Simulation summary

La4Mg3W3O18 [P-1]; HSE; net magnetic moment 0.00 μB/atom